[TM] theta-TaN [P-6m2]: theoretical energy gap = 0.00 eV [measured: TaN (ε, hexagonal, P-62m): band gap 0 eV (a metal, no gap)]
[PBEsol+DMFT] (100)-oriented LiRuO₃ surface [Pnma, No. 62], 10.3 Å thick layer: largest long-lived d-shell local moment in the paramagnetic state = 0.704 μ_B, largest instantaneous d-electron local moment = 1.779 μ_B, mass enhancement m*/m = 1.709
[DFT-HSE06] (101̄0)-oriented Ni₂Zn₂Ge surface [P3̄m1, No. 164], 10.2 Å thick layer: theoretical energy gap = 0.00 eV
[DFT-PBEsol] Sr₃ScIn₁₂ [P4/mmm, No. 123], V_Sr× defect (site 1 of 2), 32-atom cell, chemical potentials of the pure elements: E_form = 2.02 eV
[DFT-r2SCAN] Pt₂CuZn [P4/mmm, No. 123], Pd_Cu defect, substituted fraction x = 1/8: density of states within about 0.4 eV of the Fermi energy = 0.549 states/eV per atom
[SG4] (0001)-oriented Pd₃Te₂ surface [R32, No. 155], 5.3 Å thick layer (remark: doubtful: it includes the strain energy of another functional's geometry): γ_surf = 1.06 J m⁻²
[DFT-r2SCAN] Hf₂Ta₃WSn₂ [Pm, No. 6]: density of states within about 0.4 eV of the Fermi energy = 0.630 states/eV per atom
[DFT-r2SCAN] (110)-oriented HfV₂O₆ surface [C2/m, No. 12], 9.7 Å thick layer: highest spin magnetic moment among all atomic sites = 0.811 μ_B
[DFT-r2SCAN] SrAgBiSe3 [P21/m], neutral Bi vacancy, 24-atom cell: average nearest-neighbor outward relaxation at the defect site = 0.026 angstrom, greatest distance moved by any host atom = 0.300 angstrom
[PET-OMat-S (machine-learned potential)] (001)-oriented TiV₃ surface [Cmcm, No. 63], 8.4 Å thick layer: γ_surf = 1.96 J m⁻²
[DFT-PBEsol] Ca₂MgTe₂S [Immm, No. 71]: harmonic mean of the directional hole effective masses = 0.625 m₀, median of the optical transition energies = 4.856 eV
[r2SCAN+D3(BJ)] TaMo3S4Se4 [P1], P substituting for Se (site 3 of 4), 1 in 8: density of states within about 0.4 eV of the Fermi energy = 0.368 states/eV per atom
[DFT-r2SCAN] Ag₇Au [P1̄, No. 2]: theoretical energy gap = 0.00 eV
[DFT-r2SCAN] (110)-oriented NaCl-type ruthenium monohydride surface, 9.8 Å thick layer: density of states within about 0.2 eV of the Fermi energy = 0.752 states/eV per atom
[DFT-HSE06] (112̄0)-oriented BeZnTe₂ surface [P3m1, No. 156], 4.1 Å thick layer: γ_surf = 0.21 J m⁻²
[DFT (LDA)] (001)-oriented neptunium nitride surface [Fm3̄m, No. 225], 19.2 Å thick layer: γ_surf = 1.85 J m⁻²